Computed values

| crystal | space group | method | K0 [GPa] |
|---|---|---|---|
| SrCaSi4 | I-4m2 | DFT-r2SCAN | 62 |